Computed values

Crystal & Space group & Case & Method & Remark & Substitution energy [eV] \\
\hline
Heusler FeCo2Ge & - & Cr-on-Co substitution, 1 out of 16 & GGA-PBEsol & - & 0.4 \\
titanium cobalt silicide (TiCoSi) & No. 189 & Cd-on-Si substitution (next to 3 Co and 6 Ti), 1 out of 9 & PET-OMat-S (machine-learned potential) & - & 3.5 \\
Ta-Sn compound Ta3Sn & No. 223 & Sb-on-Ta substitution, 1 out of 24 & r2SCAN+SOC & - & 1.0 \\
U-Co-In compound U2Co2In & No. 127 & La-on-U substitution, 1 out of 12 & r²SCAN & - & -0.5 \\
Fe-Co-Ga compound FeCo5Ga2 & No. 139 & Ge-on-Ga substitution, 1 out of 8 & r²SCAN & - & 0.5 \\
Zr-Zn compound ZrZn3 & No. 194 & W-on-Zr substitution, 1 out of 6 & GGA-PBEsol & - & 2.4 \\
Ni2Ge & P63/mmc & Ga substituting for Ni (11-fold site), 1 in 24 & PET-OMat-S (machine-learned potential) & - & 1.4 \\
Co-Cu-Al compound Co3CuAl4 & No. 10 & Pt-on-Cu substitution, 1 out of 4 & SevenNet-l3i5 (machine-learned potential) & - & -1.3 \\
B11 TiAu & No. 129 & Cu-on-Ti substitution, 1 out of 16 & r²SCAN & - & 1.7 \\
barium zinc germanide (BaZnGe3) & No. 107 & Al-on-Zn substitution, 1 out of 5 & r²SCAN & - & 0.0 \\
Mn2CoAl & F-43m & Zn substituting for Mn (next to 4 Co and 4 Mn), 1 in 16 & GGA-PBEsol & doubtful & 0.8 \\
M-type LuTaO4 & C2/c & Al substituting for Ta, 1 in 4 & r2SCAN+rVV10 & - & 5.5 \\
Sr3SiO5 & P4/ncc & Bi substituting for Sr (6-fold site), 1 in 12 & GGA-PBEsol & - & 5.5 \\
WGeSi & No. 42 & Ni-on-Si substitution (site 2 of 3), 1 out of 12 & r²SCAN & - & 1.1 \\
β-mercury sulfide & - & Zr-on-Hg substitution, 1 out of 16 & PET-OMat-S (machine-learned potential) & - & -2.8 \\
ordered Mg0.5Zn0.5Ga2O4 & No. 12 & Si-on-Ga substitution (4-fold site), 1 out of 8 & r²SCAN & - & 0.1 \\
alpha-magnesium nitride & - & Pt-on-Mg substitution, 1 out of 24 & r²SCAN & - & 3.9 \\
Nb-Cu-Zn compound Nb2CuZn3 & No. 194 & Li-on-Zn substitution, 1 out of 18 & GGA-PBEsol & - & 1.0 \\
D022 TaAl3 & I4/mmm & Hg substituting for Al (site 1 of 2), 1 in 27 & r²SCAN & - & 1.5 \\
ordered Mg0.5Cd0.25Hg0.25Te & No. 82 & Sb-on-Te substitution, 1 out of 16 & PET-OMat-S (machine-learned potential) & - & 1.5 \\
Hf2FeSi2 & C2/m & As substituting for Si (next to 1 Fe, 7 Hf and 1 Si), 1 in 12 & HSE & doubtful: it includes the strain energy of another functional's geometry & -0.1 \\
TaGe & P213 & Si substituting for Ge, 1 in 16 & HSE & - & -0.3 \\
ordered HgS0.5Te0.5 & No. 115 & P-on-Te substitution, 1 out of 8 & HSE & doubtful: it includes the strain energy of another functional's geometry & 1.5 \\
Li-La-Pt-Sn compound LiLaPtSn & No. 216 & Ir-on-Pt substitution, 1 out of 8 & GGA-PBEsol & - & 1.3 \\